[ωB97M-V//ωB97X-D3(BJ)] the gas-phase reaction WCl5 + Si(OH)(CH3)(OSiH3)2 → W(OSi(CH3)(OSiH3)2)Cl4 + HCl, second reactant: a molecular model of a silanol beside a methyl; surface modeled: a low-k organosilicate (remark: not checked against measurements; strong spin-orbit coupling is left out): ΔH_rxn at 298 K = -66.1 kJ mol⁻¹, ΔG of reaction at 100 °C and 1 bar = -45.2 kJ mol⁻¹, ΔG of reaction at 200 °C and 1 bar = -39.6 kJ mol⁻¹, ΔG of reaction at 300 °C and 1 bar = -34.1 kJ mol⁻¹, ΔG of reaction at 400 °C and 1 bar = -28.6 kJ mol⁻¹
[harmonic transition-state theory on optB88-vdW//rev-vdW-DF2] surface reaction SiH4(ad) → SiH3(ad) + H(ad) on the Si termination of C54-TiSi2(111) in the presence of 8.8 preadsorbed Br atoms per nm², 1.36 nm² surface supercell (remark: the same calculation in rev-vdW-DF2 missed its lab check on clean surfaces' barriers; the surface itself rearranges; an adsorbed state may be short-lived; the layer has a lower arrangement that the search missed; the barrier may be too high, as the path starts above the reactants' lowest state; counts from the reactant's rearranged layer; the top may be too high, as its layer is in a higher form than the reactant's; the search may have missed a lower arrangement of the layer; may include a further rebuilding of the surface; the layer is metastable): common logarithm of the rate constant of the back reaction in s⁻¹ per site, at 300 °C and unit coverages = 3.9
[RPBE//rev-vdW-DF2] reaction Ni(dmap)2(g) + Si2H6(g) → NiSi2(s) + 2 CH3N(CH3)CH2C(CH3)O(g) + 4 H2(g), dmap: 1-dimethylamino-2-propoxide (remark: this method missed its lab check, putting depositions too far uphill): electronic energy of reaction = -0.91 eV, Gibbs reaction energy at 200 °C, all gases at 1 bar each = -4.14 eV, Gibbs reaction energy at 300 °C, all gases at 1 bar each = -4.72 eV, Gibbs reaction energy at 400 °C, all gases at 1 bar each = -5.31 eV
[optB88-vdW//rev-vdW-DF2] reaction cod* + O* → cyclo[CH2CH2CHCHCH2CHCHCH]* + OH* on Rh(111), cod: 1,5-cyclooctadiene (remark: not checked against measurements): energy of reaction with all species adsorbed separately = -0.29 eV
[DFT-LDA] wurtzite GaN with Ca on 6.25% of the cation sites and compensating vacancies on 2.08% of the N sites, no applied stress, one SQS realization with cell contents Ga45Ca3N47 (remark: not checked against measurements): ε_11^S (static, ⊥ c) = 10.41, static dielectric constant along c at fixed strain = 11.69
[rev-vdW-DF2] surface-bound SiH3 on the mixed Ru/Si-terminated (110) plane of RuSi with the CsCl crystal structure, 0.97 nm² surface supercell: φ (coverage 1.0 nm⁻²) = 5.08 eV, average net Bader charge on each adsorbate at 1.0 nm^-2 = 0.11 e, φ (coverage 2.1 nm⁻²) = 5.04 eV, average net Bader charge on each adsorbate at 2.1 nm^-2 = 0.11 e, φ (coverage 3.1 nm⁻²) = 5.04 eV, average net Bader charge on each adsorbate at 3.1 nm^-2 = 0.10 e
[RPBE//rev-vdW-DF2] elementary step WF6(ads) + H(ads) → WF5(ads) + HF(ads) on tetragonal WSi2(112) with Si termination (remark: this method puts whole depositions too far uphill): energy of reaction with all species adsorbed separately = 0.95 eV
[ωB97X-D3(BJ)] gaseous WOBr, name: bromooxotungsten: W partial atomic charge (Hirshfeld) = 0.49 e, O partial atomic charge (Hirshfeld) = -0.32 e, Br partial atomic charge (Hirshfeld) = -0.17 e, spin population (Hirshfeld) of the tungsten atom = 2.94, spin population (Hirshfeld) of the oxygen atom = -0.01, spin population (Hirshfeld) of the bromine atom = 0.08
[HSE06 (partly with r²SCAN force constants) + T-matrix and Boltzmann transport] zinc-blende indium phosphide [F-43m], indium-site scandium, charge q = 0, n_def = 1×10²⁰ cm⁻³ (remark: the same calculation in r2SCAN missed its lab check): average defect scattering rate of 0.5 THz phonons from the force-constant difference alone = 0.047 ns⁻¹, average defect scattering rate of 1 THz phonons from the force-constant difference alone = 1.1 ns⁻¹, average defect scattering rate of 1.5 THz phonons from the force-constant difference alone = 9.2 ns⁻¹, average defect scattering rate of 2 THz phonons from the force-constant difference alone = 23 ns⁻¹, average defect scattering rate of 3 THz phonons from the force-constant difference alone = 8.6 ns⁻¹
[PW6B95-D3(BJ)//ωB97X-D3(BJ)] product-side complex in the gas-phase protolytic ligand exchange Rh(CH2CHCH2)(CO)2 + HI → RhI(CO)2 + CH3CHCH2, in the singlet electronic state (remark: not checked against measurements): ΔH_298 with respect to the isolated reactants = -117.3 kJ mol⁻¹
[r²SCAN+rVV10] vacuum-separated Hf0.5Zr0.5O2 (110) slab containing 8 cation planes and constructed from the non-centrosymmetric orthorhombic structure (space group Pca2_1), polarization along c, alternating Hf and Zr planes, 1 O replaced by NH per 37 Å² cell on each surface (remark: not checked against measurements): surface energy σ (mean of both faces, relative to the crystal and free NH3 and H2O at 0 K) = 2.5 J m-2, total energy referenced to the monoclinic (P21/c) bulk crystal and isolated NH3 and H2O at T = 0 K = 747.4 meV per cation, parent bulk phase energy with the monoclinic (P21/c) bulk set to zero = 39.3 meV per cation, E(products) − E(reactants) per O replaced by NH when the bare slab reacts with NH3 and liberates H2O = 1.155 eV
[HSE06+D3(BJ)] O dangling bond (backed by two Al) near the interface of amorphous Al2O3 on monolayer MoS2, 1.2 Å into the amorphous Al2O3 from interface 1, Fermi level at the VBM of monolayer MoS2, against H2 molecules (remark: one site in one model; not checked against measurements): formation energy relative to the H-passivated site (q = 0) = 3.27 eV, formation energy relative to the H-passivated site (q = -1) = 3.58 eV